Calculated properties

r2SCAN+rVV10 gives a surface Hf atom (bonded to 6 O, and to Br of the adsorbate; 1.9 Å below the adsorbate-free surface's top heavy atom) beside the adsorbed product of the step O-HfBr3* + H2O → O-HfBr2(OH)* + HBr (earlier: HfBr4 binds at O-H and loses Br as HBr) on hydroxylated (-111) surface of monoclinic HfO2 with 2.3 terminal and 2.3 bridging OH groups per nm² (coverage 0.76 per nm²) (remark: the product may have lower forms) a shortest bond length Hf-O of 2.01 Å, a longest bond length Hf-O of 2.32 Å and a bond length Hf-Br (to the adsorbate) of 2.95 Å.